Computed values

* Be3ZnSe4 in C2: r²SCAN+rVV10 bulk modulus 78 GPa